Calculated properties

A neutral vacant C site (next to 3 Al and 3 Nb) in Al4Nb3C6 (R-3m) (52-atom cell) was studied in DFT-PBEsol, where its density of states within about 0.4 eV of the Fermi level equals 0.268 states/eV per atom.

Within DFT (r2SCAN), Ag substituting for Pd (15-fold site) in V3Pd4 (Cmmm) (1 in 16) is found to have a density of states within about 0.4 eV of the Fermi level of 0.845 states/eV per atom.

Within hybrid DFT (HSE06), a neutral vacant Pt site in PtPd3Al3Ge (R3) (32-atom cell) is found to have a density of states within about 0.4 eV of the Fermi level of 0.160 states/eV per atom.

Fe2GaAl (P4/mmm) was studied in DFT-PBEsol, where its density of states within about 0.4 eV of the Fermi level equals 1.077 states/eV per atom, its spin polarisation near the Fermi level equals -56.35 % and its largest spin moment on one atom equals 0.698 μB.

Cu2SiTe3 (Cm) was studied in hybrid DFT (HSE06), where its density of states within about 0.4 eV of the Fermi level equals 0.071 states/eV per atom.

Within DFT (r2SCAN), Ba2SrAl2SnO9 (P-3m1) is found to have a density of states within about 0.4 eV of the Fermi level of 0.704 states/eV per atom and an energy of mixing from Sr3Al2SnO9 and Ba3Al2SnO9 in the P-3m1 structure of 2.227 meV/atom.

Within BEEF-vdW, a neutral vacant Br site in ruthenium(III) bromide (P6_3/mcm) (24-atom cell) is found to have a density of states within about 0.4 eV of the Fermi level of 0.795 states/eV per atom.

Zr12C6AsP2Se3 (P-62m) was studied in r²SCAN+SOC, where its density of states within about 0.4 eV of the Fermi level equals 0.344 states/eV per atom and its energy of mixing from Zr4C2PSe and Zr4C2AsSe in the P-6m2 structure equals 1.979 meV/atom.

Within HSE12s, a neutral vacant Y site (next to 3 Si and 3 Te) in Y6Si2AsTe3 (P-1) (36-atom cell) is found to have a density of states within about 0.4 eV of the Fermi level of 0.196 states/eV per atom.

Within DFT (r2SCAN), Sn substituting for As in La2Ir4AsP3 (P-4m2) (1 in 4) is found to have a density of states within about 0.4 eV of the Fermi level of 0.459 states/eV per atom.

Within hybrid DFT (HSE06), Ir substituting for Ge in A15 niobium-germanium (Pm-3n) (6.25% Ir) is found to have a density of states within about 0.4 eV of the Fermi level of 0.770 states/eV per atom.

RhAgF6 (R-3) was studied in DFT-PBEsol, where its density of states within about 0.4 eV of the Fermi level equals 0.660 states/eV per atom, its spin polarisation near the Fermi level equals -46.96 % and its largest spin moment on one atom equals 0.806 μB.

SrAg6As2 (P4/mmm) was studied in WC, where its density of states within about 0.4 eV of the Fermi level equals 0.314 states/eV per atom.

Within DFT (LDA), a neutral O interstitial in Ca4MgAg3 (P4/mmm) (32-atom cell) is found to have a density of states within about 0.4 eV of the Fermi level of 0.691 states/eV per atom.

Au substituting for Ni in hcp Ni (P63/mmc) (1 in 36) was studied in r²SCAN-L, where its density of states within about 0.4 eV of the Fermi level equals 1.536 states/eV per atom, its spin polarisation near the Fermi level equals -74.53 % and its largest spin moment on one atom equals 0.683 μB.

ZrV6Fe2 (C2/m) was studied in MS-B86bl, where its density of states within about 0.4 eV of the Fermi level equals 0.926 states/eV per atom.

Within DFT-PBEsol, Hf5ZrIr4Cu2 (C2/m) (remark: doubtful: it relaxed to a cell whose proportions differ from the given one's by over 8%) is found to have a density of states within about 0.4 eV of the Fermi level of 0.620 states/eV per atom and an energy of mixing from Zr3Ir2Cu and Hf3Ir2Cu in the Cmmm structure of -2.937 meV/atom.

Within DFT-PBEsol, CrSi2-type vanadium digermanide is found to have a density of states within about 0.4 eV of the Fermi level of 0.528 states/eV per atom.

A neutral Au-on-Sn antisite in Au3In4Sn2 (P-3m1) (36-atom cell) was studied in hybrid DFT (HSE06), where its density of states within about 0.4 eV of the Fermi level equals 0.322 states/eV per atom.

Bi substituting for As in Sb2AsS2 (C2/m) (1 in 6) was studied in rVV10, where its density of states within about 0.4 eV of the Fermi level equals 0.047 states/eV per atom.

Within vdW-DF3-opt2, a neutral Ti vacancy (next to 4 C and 2 O) in Ti4C3O (Cmmm) (32-atom cell) is found to have a density of states within about 0.4 eV of the Fermi level of 0.275 states/eV per atom.

Al substituting for As in Sn2AsTe (R3m) (1 in 7) was studied in DFT (r2SCAN), where its density of states within about 0.4 eV of the Fermi level equals 0.398 states/eV per atom.

Li substituting for Pd in TaPd (P4/nmm) (1 in 16) was studied in DFT (r2SCAN), where its density of states within about 0.4 eV of the Fermi level equals 0.604 states/eV per atom.

Within DFT-PBEsol, a neutral vacant N site (site 1 of 4) in Zr8CN7 (P4/mmm) (32-atom cell) is found to have a density of states within about 0.4 eV of the Fermi level of 0.343 states/eV per atom.

Mn substituting for Y in ThSi2-type YSi2 (I41/amd) (1 in 10) was studied in DFT (LDA), where its density of states within about 0.4 eV of the Fermi level equals 0.480 states/eV per atom, its spin polarisation near the Fermi level equals -6.67 %, its net spin moment of the cell equals 3.355 μB and its largest spin moment on one atom equals 3.119 μB.

PdAgTl2Cl6 (Fm-3m) was studied in r²SCAN+SOC, where its density of states within about 0.4 eV of the Fermi level equals 0.254 states/eV per atom.

Within BEEF-vdW, a neutral Rh-on-Ni antisite (site 3 of 3) in Fe4RhNi3 (Pmma) (32-atom cell) (remark: doubtful: the cells may differ in a second way, such as a distortion that only some of them made, so their differences needn't come from the stated change) is found to have a density of states within about 0.4 eV of the Fermi level of 0.882 states/eV per atom, a spin polarisation near the Fermi level of -46.04 % and a net spin moment of the cell of 54.95 μB.

Within DFT-PBEsol, a neutral Sc-on-Pd antisite (10-fold site) in ScPdSn (P-62c) (36-atom cell) is found to have a density of states within about 0.4 eV of the Fermi level of 0.516 states/eV per atom.

Within MS-PBEl, Mn substituting for Ti in Cr2TiTa2C5 (R3m) (1 in 4) (remark: not the ground state) is found to have a density of states within about 0.4 eV of the Fermi level of 0.333 states/eV per atom, a spin polarisation near the Fermi level of 27.77 %, a net spin moment of the cell of 20.25 μB and a largest spin moment on one atom of 2.750 μB.

Within r²SCAN+D3(BJ), Ti3Pd5 (P4/mmm) is found to have a density of states within about 0.4 eV of the Fermi level of 0.688 states/eV per atom.

A neutral vacant Ge site (4-fold site) in SrRhGe3 (I4mm) (25-atom cell) was studied in BEEF-vdW, where its density of states within about 0.4 eV of the Fermi level equals 0.438 states/eV per atom.

Within r²SCAN+D3(BJ), a neutral V-on-Hf antisite in HfZrVS6 (R3) (36-atom cell) (remark: doubtful: the average over energy may be far from the value at the Fermi level itself, and can even change the other way) is found to have a density of states within about 0.4 eV of the Fermi level of 0.338 states/eV per atom.